- lithium aluminum selenide (LiAlSe₂) [Aem2, #39]: SCAN V/N 23.2 Å³/atom